Relaxed structures from a DFT study of Ge on Si's site at the Si core of the basal 30° Shockley partial in SiC (P63mc)

They can include metastable forms and reference structures, such as a clean host or a free molecule. Learned potentials proposed many of the starting structures, and made any amorphous part.

The defect in the perfect supercell (C448GeSi447, charge +2), relaxed in r2SCAN:
896
Lattice="18.6574 -20.1532 -1.5388 18.6574 20.1532 1.5388 0 0 12.3107" pbc="T T T"
Ge 18.658 -20.148 -1.538
Si 17.765 -17.618 0.007
C 17.766 -15.729 0.004
Si 15.989 -15.111 0
Si 21.324 -15.111 0
C 15.991 -13.224 0
C 21.324 -13.224 0.001
Si 14.214 -12.594 -0.001
Si 19.546 -12.593 0
Si 24.876 -12.596 -0.001
C 14.215 -10.701 0
C 19.546 -10.7 0
C 24.877 -10.702 0
Si 10.662 -10.078 0.001
Si 15.992 -10.076 0.001
Si 21.323 -10.076 0.001
Si 26.654 -10.078 0.001
C 10.662 -8.19 0
C 15.992 -8.188 0
C 21.323 -8.188 0
C 26.653 -8.19 0
Si 7.108 -7.559 0.001
Si 12.439 -7.558 0.001
Si 17.769 -7.557 0.001
Si 23.1 -7.557 0.001
Si 28.43 -7.558 0.001
C 7.109 -5.665 0
C 12.438 -5.664 0
C 17.769 -5.663 0
C 23.099 -5.663 0
C 28.43 -5.664 0
Si 5.332 -5.041 -0.001
Si 10.661 -5.04 -0.001
Si 15.992 -5.039 -0.001
Si 21.322 -5.039 -0.001
Si 26.652 -5.039 -0.001
Si 31.983 -5.041 -0.001
C 5.332 -3.153 0
C 10.662 -3.152 0
C 15.992 -3.151 0
C 21.323 -3.151 0
C 26.653 -3.151 0
C 31.982 -3.152 0
Si 3.554 -2.523 -0.001
Si 8.885 -2.52 -0.001
Si 14.215 -2.519 -0.001
Si 19.545 -2.519 -0.001
Si 24.875 -2.52 -0.001
Si 30.205 -2.52 -0.001
C 3.554 -0.627 0
C 8.886 -0.626 0
C 14.216 -0.626 0
C 19.546 -0.625 0
C 24.876 -0.626 0
C 30.204 -0.626 0
C 35.474 -0.647 0
Si 5.333 -0.002 0.001
Si 10.663 -0.001 0.001
Si 15.993 -0.001 0.001
Si 21.323 -0.001 0.001
Si 26.652 -0.001 0.001
Si 31.98 -0.002 0.001
C 18.657 -18.265 1.538
Si 20.435 -17.633 1.54
C 15.102 -15.739 1.539
C 20.434 -15.738 1.538
Si 18.657 -15.11 1.54
C 13.326 -13.227 1.539
C 18.658 -13.224 1.54
C 23.988 -13.227 1.539
Si 16.88 -12.594 1.538
Si 22.212 -12.594 1.539
C 11.55 -10.702 1.539
C 16.881 -10.7 1.539
C 22.212 -10.7 1.539
Si 13.327 -10.077 1.54
Si 18.658 -10.076 1.54
Si 23.989 -10.077 1.54
C 7.996 -8.19 1.539
C 13.327 -8.189 1.539
C 18.657 -8.188 1.539
C 23.988 -8.189 1.539
C 29.318 -8.19 1.539
Si 9.774 -7.558 1.54
Si 15.104 -7.557 1.54
Si 20.435 -7.557 1.54
Si 25.765 -7.558 1.54
C 9.774 -5.664 1.539
C 15.104 -5.663 1.539
C 20.434 -5.663 1.538
C 25.764 -5.664 1.539
C 31.095 -5.665 1.539
Si 7.996 -5.04 1.538
Si 13.326 -5.039 1.538
Si 18.657 -5.039 1.538
Si 23.987 -5.039 1.538
Si 29.317 -5.04 1.538
C 7.997 -3.152 1.539
C 13.327 -3.151 1.539
C 18.657 -3.151 1.539
C 23.988 -3.151 1.539
C 29.317 -3.152 1.539
Si 6.22 -2.52 1.538
Si 11.55 -2.52 1.538
Si 16.88 -2.519 1.538
Si 22.21 -2.519 1.538
Si 27.54 -2.52 1.538
Si 32.869 -2.522 1.54
C 6.221 -0.626 1.539
C 11.551 -0.626 1.539
C 16.881 -0.625 1.539
C 22.211 -0.626 1.539
C 27.54 -0.626 1.539
C 32.862 -0.627 1.544
Si 2.679 -0.002 1.549
Si 7.998 -0.001 1.54
Si 13.328 -0.001 1.54
Si 18.658 -0.001 1.54
Si 23.988 -0.001 1.54
Si 29.317 -0.001 1.54
Si 34.635 -0.002 1.546
C 2.666 1.888 1.538
C 7.997 1.887 1.539
C 13.327 1.887 1.539
C 18.657 1.887 1.539
C 23.988 1.887 1.539
C 29.318 1.887 1.539
C 34.649 1.888 1.539
Si 4.444 2.519 1.54
Si 9.774 2.519 1.54
Si 15.104 2.519 1.54
Si 20.434 2.519 1.54
Si 25.765 2.519 1.54
Si 31.095 2.519 1.54
C 4.443 4.414 1.539
C 9.773 4.413 1.539
C 15.104 4.412 1.539
C 20.434 4.412 1.539
C 25.765 4.412 1.539
C 31.095 4.413 1.539
Si 7.996 5.037 1.538
Si 13.326 5.037 1.538
Si 18.657 5.037 1.538
Si 23.987 5.037 1.538
Si 29.318 5.037 1.538
C 7.996 6.925 1.539
C 13.327 6.925 1.539
C 18.657 6.925 1.539
C 23.988 6.925 1.539
C 29.318 6.925 1.539
Si 11.55 7.557 1.538
Si 16.88 7.556 1.538
Si 22.211 7.556 1.538
Si 27.541 7.557 1.538
C 11.55 9.45 1.539
C 16.881 9.45 1.539
C 22.211 9.45 1.539
C 27.542 9.451 1.539
Si 13.327 10.075 1.54
Si 18.658 10.074 1.54
Si 23.989 10.074 1.54
C 13.326 11.962 1.539
C 18.657 11.962 1.539
C 23.989 11.962 1.539
Si 15.103 12.594 1.54
Si 20.434 12.594 1.54
C 15.102 14.487 1.539
C 20.434 14.489 1.539
Si 18.657 15.116 1.538
C 18.657 17.01 1.539
Si 16.868 17.623 1.538
C 0.921 -0.647 1.593
Si 17.769 -17.633 3.079
C 17.769 -15.739 3.078
Si 15.991 -15.115 3.077
Si 21.323 -15.115 3.077
C 15.992 -13.227 3.078
C 21.323 -13.227 3.078
Si 14.215 -12.596 3.077
Si 19.546 -12.594 3.078
Si 24.877 -12.596 3.077
C 14.215 -10.702 3.078
C 19.546 -10.7 3.078
C 24.877 -10.702 3.078
Si 10.662 -10.078 3.079
Si 15.992 -10.077 3.079
Si 21.324 -10.076 3.079
Si 26.654 -10.078 3.079
C 10.662 -8.19 3.078
C 15.992 -8.189 3.078
C 21.323 -8.188 3.078
C 26.653 -8.19 3.078
Si 7.108 -7.559 3.079
Si 12.439 -7.558 3.079
Si 17.769 -7.557 3.078
Si 23.1 -7.557 3.078
Si 28.43 -7.558 3.079
C 7.109 -5.665 3.078
C 12.439 -5.664 3.078
C 17.769 -5.663 3.077
C 23.099 -5.663 3.077
C 28.429 -5.664 3.077
Si 5.332 -5.041 3.077
Si 10.662 -5.04 3.077
Si 15.992 -5.039 3.077
Si 21.322 -5.039 3.077
Si 26.652 -5.04 3.077
Si 31.982 -5.041 3.077
C 5.333 -3.153 3.078
C 10.662 -3.152 3.078
C 15.992 -3.151 3.078
C 21.323 -3.151 3.078
C 26.653 -3.152 3.078
C 31.982 -3.153 3.079
Si 3.557 -2.521 3.078
Si 8.885 -2.52 3.077
Si 14.215 -2.519 3.077
Si 19.545 -2.519 3.077
Si 24.875 -2.52 3.077
Si 30.205 -2.52 3.078
C 3.564 -0.627 3.084
C 8.886 -0.626 3.078
C 14.216 -0.626 3.078
C 19.546 -0.625 3.078
C 24.875 -0.626 3.078
C 30.203 -0.626 3.08
C 35.538 -0.627 3.077
Si 0.002 -0.002 3.092
Si 5.338 -0.001 3.082
Si 10.663 -0.001 3.079
Si 15.993 -0.001 3.079
Si 21.323 -0.001 3.079
Si 26.652 -0.001 3.079
Si 31.978 -0.001 3.082
C 5.332 1.887 3.078
C 10.662 1.887 3.078
C 15.992 1.887 3.078
C 21.322 1.887 3.078
C 26.653 1.887 3.078
C 31.982 1.887 3.078
Si 7.109 2.519 3.079
Si 12.439 2.519 3.079
Si 17.769 2.519 3.078
Si 23.1 2.519 3.078
Si 28.43 2.519 3.079
Si 33.76 2.519 3.079
C 7.108 4.413 3.078
C 12.438 4.412 3.078
C 17.769 4.412 3.077
C 23.099 4.412 3.077
C 28.43 4.413 3.078
Si 5.331 5.038 3.077
Si 10.661 5.037 3.077
Si 15.992 5.037 3.077
Si 21.322 5.037 3.077
Si 26.653 5.037 3.077
Si 31.983 5.038 3.077
C 10.662 6.925 3.078
C 15.992 6.925 3.078
C 21.323 6.925 3.078
C 26.653 6.925 3.078
Si 8.884 7.557 3.077
Si 14.215 7.556 3.077
Si 19.546 7.556 3.077
Si 24.876 7.556 3.077
Si 30.206 7.557 3.077
C 8.884 9.451 3.078
C 14.215 9.45 3.078
C 19.546 9.45 3.078
C 24.877 9.45 3.078
Si 10.662 10.075 3.079
Si 15.992 10.075 3.079
Si 21.323 10.075 3.079
Si 26.654 10.075 3.079
C 15.992 11.963 3.078
C 21.323 11.963 3.078
Si 12.438 12.594 3.078
Si 17.769 12.594 3.078
Si 23.101 12.593 3.079
C 17.768 14.489 3.077
C 23.102 14.486 3.078
Si 15.99 15.109 3.078
Si 21.325 15.11 3.077
C 15.988 16.995 3.081
C 21.328 16.995 3.079
Si 19.551 17.623 3.087
C 18.657 -18.266 4.616
Si 20.435 -17.634 4.617
C 15.103 -15.74 4.616
C 20.434 -15.74 4.616
Si 18.657 -15.115 4.615
C 13.327 -13.227 4.617
C 18.658 -13.226 4.617
C 23.988 -13.228 4.617
Si 16.88 -12.595 4.616
Si 22.211 -12.595 4.616
C 11.55 -10.702 4.617
C 16.881 -10.701 4.617
C 22.212 -10.701 4.617
Si 13.327 -10.077 4.618
Si 18.658 -10.076 4.617
Si 23.989 -10.077 4.617
C 7.996 -8.19 4.617
C 13.327 -8.189 4.617
C 18.657 -8.188 4.616
C 23.988 -8.189 4.616
C 29.318 -8.19 4.617
Si 9.774 -7.558 4.617
Si 15.104 -7.557 4.617
Si 20.434 -7.557 4.617
Si 25.765 -7.558 4.617
C 9.774 -5.664 4.616
C 15.104 -5.663 4.616
C 20.434 -5.663 4.616
C 25.764 -5.664 4.616
C 31.094 -5.665 4.617
Si 7.997 -5.04 4.616
Si 13.327 -5.039 4.616
Si 18.657 -5.039 4.615
Si 23.987 -5.039 4.615
Si 29.317 -5.04 4.616
C 7.998 -3.152 4.617
C 13.327 -3.151 4.617
C 18.657 -3.151 4.617
C 23.988 -3.151 4.617
C 29.317 -3.152 4.617
Si 6.221 -2.52 4.616
Si 11.55 -2.52 4.616
Si 16.88 -2.519 4.616
Si 22.21 -2.519 4.616
Si 27.54 -2.52 4.616
Si 32.871 -2.521 4.616
C 0.89 -0.627 4.624
C 6.224 -0.626 4.618
C 11.551 -0.626 4.617
C 16.881 -0.625 4.617
C 22.211 -0.626 4.617
C 27.54 -0.626 4.617
C 32.871 -0.626 4.617
Si 2.668 -0.002 4.619
Si 8 -0.001 4.618
Si 13.328 -0.001 4.617
Si 18.658 -0.001 4.617
Si 23.988 -0.001 4.617
Si 29.316 -0.001 4.619
Si 34.649 -0.002 4.618
C 2.666 1.887 4.616
C 7.997 1.887 4.617
C 13.327 1.887 4.617
C 18.657 1.887 4.617
C 23.987 1.887 4.616
C 29.317 1.887 4.617
C 34.649 1.887 4.616
Si 4.443 2.519 4.617
Si 9.774 2.519 4.617
Si 15.104 2.519 4.617
Si 20.434 2.519 4.617
Si 25.765 2.519 4.617
Si 31.095 2.519 4.618
C 4.442 4.413 4.616
C 9.773 4.413 4.616
C 15.104 4.412 4.616
C 20.434 4.412 4.616
C 25.764 4.413 4.616
C 31.095 4.413 4.617
Si 7.996 5.037 4.616
Si 13.326 5.037 4.616
Si 18.657 5.037 4.615
Si 23.987 5.037 4.615
Si 29.317 5.037 4.616
C 7.996 6.925 4.617
C 13.327 6.925 4.617
C 18.657 6.925 4.617
C 23.988 6.925 4.617
C 29.318 6.925 4.617
Si 11.55 7.557 4.616
Si 16.88 7.556 4.616
Si 22.211 7.556 4.616
Si 27.541 7.557 4.616
C 16.881 9.45 4.617
C 11.55 9.45 4.617
C 22.211 9.45 4.617
C 27.542 9.451 4.617
Si 13.327 10.074 4.618
Si 18.658 10.074 4.617
Si 23.989 10.075 4.618
C 13.326 11.962 4.617
C 18.657 11.962 4.616
C 23.988 11.962 4.617
Si 15.103 12.593 4.618
Si 20.435 12.593 4.618
C 15.102 14.486 4.618
C 20.434 14.487 4.617
Si 18.656 15.109 4.617
C 18.656 16.995 4.62
Si 16.88 17.63 4.616
Si 17.769 -17.633 6.156
C 17.769 -15.739 6.155
Si 15.991 -15.115 6.154
Si 21.323 -15.115 6.154
C 15.992 -13.227 6.155
C 21.323 -13.227 6.155
Si 14.215 -12.596 6.155
Si 19.546 -12.594 6.154
Si 24.877 -12.596 6.154
C 14.215 -10.702 6.156
C 19.546 -10.7 6.155
C 24.877 -10.702 6.155
Si 10.662 -10.078 6.156
Si 15.992 -10.077 6.156
Si 21.324 -10.076 6.156
Si 26.654 -10.078 6.156
C 10.662 -8.19 6.155
C 15.992 -8.189 6.155
C 21.323 -8.188 6.155
C 26.653 -8.19 6.155
Si 7.108 -7.559 6.156
Si 12.439 -7.558 6.156
Si 17.769 -7.557 6.156
Si 23.1 -7.557 6.156
Si 28.43 -7.558 6.156
C 7.108 -5.664 6.155
C 12.439 -5.664 6.155
C 17.769 -5.663 6.155
C 23.099 -5.663 6.155
C 28.429 -5.665 6.155
Si 5.331 -5.04 6.154
Si 10.662 -5.04 6.155
Si 15.992 -5.039 6.154
Si 21.322 -5.039 6.154
Si 26.652 -5.04 6.154
Si 31.982 -5.041 6.154
C 5.332 -3.152 6.155
C 10.663 -3.152 6.156
C 15.992 -3.151 6.155
C 21.323 -3.151 6.155
C 26.652 -3.152 6.155
C 31.983 -3.152 6.155
Si 3.555 -2.52 6.155
Si 8.886 -2.52 6.155
Si 14.215 -2.519 6.155
Si 19.545 -2.519 6.155
Si 24.875 -2.52 6.155
Si 30.205 -2.52 6.155
C 3.557 -0.626 6.156
C 8.888 -0.626 6.156
C 14.216 -0.626 6.156
C 19.546 -0.625 6.156
C 24.875 -0.626 6.155
C 30.206 -0.626 6.156
C 35.537 -0.626 6.156
Si 0.001 -0.001 6.156
Si 5.334 -0.001 6.156
Si 10.664 -0.001 6.157
Si 15.993 -0.001 6.156
Si 21.323 -0.001 6.156
Si 26.652 -0.001 6.156
Si 31.983 -0.001 6.156
C 5.332 1.887 6.155
C 10.662 1.887 6.155
C 15.992 1.887 6.155
C 21.322 1.887 6.155
C 26.652 1.887 6.155
C 31.983 1.887 6.155
Si 7.109 2.519 6.156
Si 12.439 2.519 6.156
Si 17.769 2.519 6.156
Si 23.1 2.519 6.156
Si 28.429 2.519 6.156
Si 33.76 2.519 6.156
C 7.108 4.413 6.155
C 12.439 4.412 6.155
C 17.769 4.412 6.155
C 23.099 4.412 6.155
C 28.429 4.413 6.155
Si 5.331 5.037 6.154
Si 10.661 5.037 6.154
Si 15.992 5.037 6.154
Si 21.322 5.037 6.154
Si 26.652 5.037 6.154
Si 31.983 5.038 6.154
C 10.662 6.925 6.156
C 15.992 6.925 6.155
C 21.323 6.925 6.155
C 26.653 6.925 6.155
Si 8.884 7.557 6.155
Si 14.215 7.556 6.155
Si 19.546 7.556 6.155
Si 24.876 7.557 6.155
Si 30.207 7.557 6.155
C 14.215 9.45 6.156
C 19.546 9.45 6.156
C 8.884 9.451 6.156
C 24.877 9.45 6.156
Si 10.662 10.075 6.156
Si 15.992 10.074 6.157
Si 21.323 10.074 6.156
Si 26.654 10.075 6.157
C 15.992 11.961 6.156
C 21.323 11.962 6.155
Si 12.438 12.594 6.156
Si 17.769 12.593 6.157
Si 23.1 12.594 6.156
C 17.767 14.486 6.156
C 23.1 14.488 6.155
Si 15.991 15.112 6.155
Si 21.323 15.113 6.154
C 15.991 17 6.156
C 21.323 17.001 6.156
Si 19.545 17.631 6.156
C 18.657 -18.265 7.695
Si 20.435 -17.633 7.695
C 15.102 -15.739 7.694
C 20.434 -15.738 7.694
Si 18.657 -15.11 7.691
C 13.326 -13.227 7.694
C 18.658 -13.224 7.693
C 23.988 -13.227 7.694
Si 16.88 -12.594 7.693
Si 22.212 -12.594 7.693
C 11.55 -10.702 7.694
C 16.881 -10.7 7.694
C 22.212 -10.7 7.694
Si 13.327 -10.077 7.695
Si 18.658 -10.076 7.695
Si 23.989 -10.077 7.695
C 7.996 -8.19 7.694
C 13.327 -8.189 7.694
C 18.657 -8.188 7.694
C 23.988 -8.189 7.694
C 29.318 -8.19 7.694
Si 9.774 -7.558 7.695
Si 15.104 -7.557 7.695
Si 20.435 -7.557 7.695
Si 25.765 -7.558 7.695
C 9.774 -5.664 7.694
C 15.104 -5.663 7.694
C 20.434 -5.663 7.694
C 25.764 -5.664 7.694
C 31.094 -5.665 7.694
Si 7.997 -5.04 7.693
Si 13.327 -5.039 7.693
Si 18.657 -5.039 7.693
Si 23.987 -5.039 7.693
Si 29.317 -5.04 7.693
C 7.998 -3.152 7.694
C 13.327 -3.151 7.694
C 18.657 -3.151 7.694
C 23.988 -3.151 7.694
C 29.317 -3.152 7.694
Si 6.221 -2.52 7.693
Si 11.55 -2.52 7.694
Si 16.88 -2.519 7.693
Si 22.21 -2.519 7.693
Si 27.54 -2.52 7.693
Si 32.871 -2.521 7.693
C 0.89 -0.627 7.687
C 6.224 -0.626 7.693
C 11.551 -0.626 7.695
C 16.881 -0.625 7.695
C 22.211 -0.626 7.694
C 27.54 -0.626 7.694
C 32.871 -0.626 7.694
Si 2.668 -0.002 7.694
Si 8 -0.001 7.695
Si 13.328 -0.001 7.695
Si 18.658 -0.001 7.695
Si 23.988 -0.001 7.695
Si 29.316 -0.001 7.694
Si 34.648 -0.002 7.695
C 2.666 1.887 7.694
C 7.997 1.887 7.694
C 13.327 1.887 7.694
C 18.657 1.887 7.694
C 23.987 1.887 7.694
C 29.317 1.887 7.694
C 34.649 1.887 7.694
Si 4.443 2.519 7.695
Si 9.774 2.519 7.695
Si 15.104 2.519 7.695
Si 20.434 2.519 7.695
Si 25.765 2.519 7.695
Si 31.095 2.519 7.695
C 4.442 4.413 7.694
C 9.773 4.413 7.694
C 15.104 4.412 7.694
C 20.434 4.412 7.694
C 25.764 4.413 7.694
C 31.095 4.413 7.694
Si 7.996 5.037 7.693
Si 13.326 5.037 7.693
Si 18.657 5.037 7.693
Si 23.987 5.037 7.693
Si 29.317 5.037 7.693
C 7.996 6.925 7.694
C 13.327 6.925 7.694
C 18.657 6.925 7.694
C 23.988 6.925 7.694
C 29.318 6.925 7.694
Si 11.55 7.557 7.694
Si 16.88 7.556 7.694
Si 22.211 7.556 7.694
Si 27.541 7.557 7.694
C 16.881 9.45 7.694
C 11.55 9.45 7.694
C 22.212 9.45 7.694
C 27.542 9.451 7.694
Si 13.327 10.075 7.695
Si 18.658 10.074 7.695
Si 23.989 10.075 7.695
C 13.326 11.962 7.694
C 18.658 11.962 7.694
C 23.988 11.963 7.694
Si 15.103 12.594 7.695
Si 20.435 12.594 7.695
C 15.102 14.488 7.694
C 20.434 14.488 7.694
Si 18.656 15.111 7.693
C 18.657 16.999 7.694
Si 16.879 17.632 7.694
Si 17.765 -17.618 9.227
C 17.766 -15.728 9.228
Si 15.989 -15.111 9.231
Si 21.324 -15.111 9.231
C 15.991 -13.224 9.233
C 21.324 -13.224 9.232
Si 14.214 -12.594 9.232
Si 19.546 -12.593 9.232
Si 24.876 -12.596 9.232
C 14.215 -10.701 9.233
C 19.546 -10.7 9.233
C 24.877 -10.702 9.233
Si 10.662 -10.078 9.234
Si 15.992 -10.076 9.234
Si 21.323 -10.076 9.234
Si 26.654 -10.078 9.234
C 10.662 -8.19 9.233
C 15.992 -8.188 9.233
C 21.323 -8.188 9.233
C 26.653 -8.19 9.233
Si 7.108 -7.559 9.234
Si 12.439 -7.558 9.234
Si 17.769 -7.557 9.234
Si 23.1 -7.557 9.234
Si 28.43 -7.558 9.234
C 7.109 -5.665 9.233
C 12.439 -5.664 9.233
C 17.769 -5.663 9.233
C 23.099 -5.663 9.233
C 28.429 -5.664 9.233
Si 5.332 -5.041 9.232
Si 10.662 -5.04 9.232
Si 15.992 -5.039 9.232
Si 21.322 -5.039 9.232
Si 26.652 -5.039 9.232
Si 31.982 -5.041 9.231
C 5.333 -3.153 9.233
C 10.662 -3.152 9.233
C 15.992 -3.151 9.233
C 21.323 -3.151 9.233
C 26.653 -3.152 9.233
C 31.982 -3.153 9.232
Si 3.557 -2.521 9.231
Si 8.885 -2.52 9.232
Si 14.215 -2.519 9.232
Si 19.545 -2.519 9.232
Si 24.875 -2.52 9.232
Si 30.205 -2.52 9.232
C 3.564 -0.627 9.228
C 8.886 -0.626 9.233
C 14.216 -0.626 9.233
C 19.546 -0.625 9.233
C 24.875 -0.626 9.233
C 30.203 -0.626 9.232
C 35.538 -0.627 9.234
Si 0.002 -0.002 9.22
Si 5.337 -0.001 9.232
Si 10.663 -0.001 9.234
Si 15.993 -0.001 9.234
Si 21.323 -0.001 9.234
Si 26.652 -0.001 9.234
Si 31.978 -0.001 9.231
C 5.332 1.887 9.233
C 10.662 1.887 9.233
C 15.992 1.887 9.233
C 21.322 1.887 9.233
C 26.653 1.887 9.233
C 31.982 1.887 9.232
Si 7.109 2.519 9.234
Si 12.439 2.519 9.234
Si 17.769 2.519 9.234
Si 23.1 2.519 9.234
Si 28.43 2.519 9.234
Si 33.76 2.519 9.233
C 7.108 4.413 9.233
C 12.438 4.412 9.233
C 17.769 4.412 9.233
C 23.099 4.412 9.233
C 28.43 4.413 9.233
Si 5.331 5.038 9.232
Si 10.661 5.037 9.232
Si 15.992 5.037 9.232
Si 21.322 5.037 9.232
Si 26.653 5.037 9.232
Si 31.983 5.038 9.232
C 10.662 6.925 9.233
C 15.992 6.925 9.233
C 21.323 6.925 9.233
C 26.653 6.925 9.233
Si 8.884 7.557 9.232
Si 14.215 7.556 9.232
Si 19.546 7.556 9.232
Si 24.876 7.557 9.232
Si 30.206 7.557 9.232
C 14.215 9.45 9.233
C 19.546 9.45 9.233
C 8.884 9.451 9.233
C 24.877 9.45 9.233
Si 10.662 10.075 9.234
Si 15.992 10.074 9.234
Si 21.323 10.074 9.234
Si 26.654 10.075 9.234
C 15.992 11.961 9.233
C 21.323 11.962 9.233
Si 12.438 12.594 9.234
Si 17.769 12.593 9.233
Si 23.1 12.594 9.234
C 17.767 14.486 9.232
C 23.1 14.488 9.233
Si 15.991 15.112 9.232
Si 21.323 15.113 9.232
C 15.991 17 9.233
C 21.323 17.001 9.233
Si 19.545 17.631 9.23
C 0.92 -0.647 10.718
C 18.657 -18.194 10.772
Si 20.442 -17.618 10.773
C 15.104 -15.738 10.772
C 20.439 -15.729 10.772
Si 18.657 -15.111 10.771
C 13.326 -13.227 10.772
C 18.657 -13.224 10.772
C 23.988 -13.227 10.772
Si 16.88 -12.593 10.771
Si 22.211 -12.594 10.771
C 11.55 -10.702 10.772
C 16.88 -10.7 10.772
C 22.211 -10.7 10.772
Si 13.327 -10.077 10.773
Si 18.658 -10.076 10.773
Si 23.989 -10.077 10.773
C 7.996 -8.19 10.772
C 13.327 -8.189 10.772
C 18.657 -8.188 10.772
C 23.988 -8.189 10.772
C 29.318 -8.19 10.772
Si 9.774 -7.558 10.773
Si 15.104 -7.557 10.773
Si 20.435 -7.557 10.773
Si 25.765 -7.558 10.773
C 9.774 -5.664 10.772
C 15.104 -5.663 10.772
C 20.434 -5.663 10.771
C 25.765 -5.664 10.772
C 31.095 -5.665 10.772
Si 7.996 -5.04 10.771
Si 13.326 -5.039 10.771
Si 18.657 -5.039 10.771
Si 23.987 -5.039 10.771
Si 29.317 -5.04 10.771
C 7.997 -3.152 10.772
C 13.327 -3.151 10.772
C 18.657 -3.151 10.772
C 23.988 -3.151 10.772
C 29.317 -3.152 10.772
Si 6.22 -2.521 10.771
Si 11.55 -2.52 10.771
Si 16.88 -2.519 10.771
Si 22.21 -2.519 10.771
Si 27.54 -2.52 10.771
Si 32.869 -2.522 10.769
C 6.221 -0.626 10.772
C 11.551 -0.626 10.772
C 16.881 -0.625 10.772
C 22.211 -0.626 10.772
C 27.54 -0.626 10.772
C 32.861 -0.627 10.767
Si 2.679 -0.002 10.764
Si 7.998 -0.001 10.773
Si 13.328 -0.001 10.773
Si 18.658 -0.001 10.773
Si 23.988 -0.001 10.773
Si 29.317 -0.001 10.772
Si 34.635 -0.002 10.767
C 2.666 1.888 10.772
C 7.997 1.887 10.772
C 13.327 1.887 10.772
C 18.657 1.887 10.772
C 23.988 1.887 10.772
C 29.318 1.887 10.772
C 34.649 1.888 10.771
Si 4.444 2.519 10.772
Si 9.774 2.519 10.773
Si 15.104 2.519 10.773
Si 20.434 2.519 10.773
Si 25.765 2.519 10.773
Si 31.095 2.519 10.773
C 4.443 4.414 10.771
C 9.773 4.413 10.772
C 15.104 4.412 10.772
C 20.434 4.412 10.772
C 25.765 4.412 10.772
C 31.095 4.413 10.772
Si 7.996 5.037 10.771
Si 13.326 5.037 10.771
Si 18.657 5.037 10.771
Si 23.987 5.037 10.771
Si 29.318 5.037 10.771
C 7.996 6.925 10.772
C 13.327 6.925 10.772
C 18.657 6.925 10.772
C 23.988 6.925 10.772
C 29.318 6.925 10.772
Si 11.55 7.556 10.771
Si 16.88 7.556 10.771
Si 22.211 7.556 10.771
Si 27.541 7.557 10.771
C 16.881 9.45 10.772
C 11.55 9.45 10.772
C 22.211 9.45 10.772
C 27.542 9.451 10.772
Si 13.327 10.074 10.773
Si 18.658 10.074 10.773
Si 23.989 10.075 10.773
C 13.326 11.962 10.772
C 18.657 11.962 10.772
C 23.988 11.962 10.772
Si 15.103 12.593 10.772
Si 20.435 12.593 10.772
C 15.102 14.486 10.77
C 20.434 14.487 10.771
Si 18.656 15.109 10.769
C 18.656 16.995 10.768
Si 16.88 17.63 10.771
C 5.331 1.887 12.311
C 10.662 1.887 12.311
C 15.992 1.887 12.311
C 21.323 1.887 12.311
C 26.653 1.887 12.311
C 31.983 1.887 12.311
Si 7.109 2.519 12.311
Si 12.439 2.519 12.311
Si 17.769 2.519 12.311
Si 23.1 2.519 12.311
Si 28.43 2.519 12.311
Si 33.76 2.52 12.311
C 7.108 4.413 12.31
C 12.438 4.412 12.311
C 17.769 4.412 12.31
C 23.099 4.412 12.31
C 28.43 4.413 12.31
Si 5.331 5.038 12.31
Si 10.661 5.037 12.31
Si 15.992 5.037 12.31
Si 21.322 5.037 12.31
Si 26.653 5.037 12.31
Si 31.983 5.038 12.31
C 10.661 6.925 12.311
C 15.992 6.925 12.311
C 21.323 6.925 12.311
C 26.653 6.925 12.311
Si 8.884 7.557 12.31
Si 14.215 7.556 12.31
Si 19.546 7.556 12.31
Si 24.876 7.556 12.31
Si 30.206 7.557 12.31
C 8.884 9.451 12.311
C 14.215 9.45 12.311
C 19.546 9.45 12.311
C 24.877 9.45 12.311
Si 10.662 10.075 12.312
Si 15.992 10.075 12.312
Si 21.323 10.075 12.312
Si 26.654 10.075 12.312
C 15.992 11.963 12.31
C 21.323 11.963 12.311
Si 12.438 12.594 12.311
Si 17.769 12.594 12.312
Si 23.101 12.593 12.311
C 17.768 14.489 12.311
C 23.102 14.486 12.31
Si 15.989 15.109 12.308
Si 21.325 15.11 12.309
C 15.988 16.995 12.308
C 21.328 16.995 12.31
Si 19.551 17.623 12.3
